Computed values

Zr4CN3 [Pm-3m], neutral C vacancy, 32-atom cell, from the pure elements | SevenNet-l3i5 (machine-learned potential) | formation energy 1.15 eV